DFT results

| crystal | symmetry | method | result |
|---|---|---|---|
| monoclinic NdGeBO5 | #14 | DFT (r2SCAN) | hole effective mass at 9° from the normal to the bc plane 4.0 m₀; mh at 9° to [001] 10 m₀; effective mass of holes in the b direction 24 m₀ |
| monoclinic BeAlH5 | #15 | DFT (r2SCAN) | hole effective mass at 8° from the normal to the bc plane 0.67 m₀; mh at 8° to [001] 1.2 m₀; effective mass of holes in the b direction 3.7 m₀ |
| triclinic Fe(SO4)2 | #1 | r2SCAN+U | hole effective mass at 19° from [111] 8.0 m₀; m* of holes at 19° from the a-axis 12 m₀; hole effective mass at 15° from [01−1] 17 m₀ |
| monoclinic BaAlH4I | #12 | DFT (r2SCAN) | hole effective mass at 5° from [101] 0.61 m₀; effective mass of holes in the b direction 5.2 m₀; hole effective mass at 31° from [10−1] 7.1 m₀ |